Simulation summary

With vdW-DF-cx, we obtain for 3R-tantalum carbosulfide a net magnetic moment μ of 0.00 Bohr magnetons per atom.
Calculations on Mo3AlGe3Si2 (space group C2) with a learned potential, on a structure that the potential relaxed and DFT didn't yield a V_MLIP (MLIP-relaxed geometry, not DFT-relaxed) of 14.31 Å³/atom, a ΔE_f with both energy and relaxation from an ML potential instead of DFT of -0.292 eV per atom and a MLP-predicted formation energy with respect to competing phases for a structure relaxed by the MLP only, without DFT of 26 meV per atom.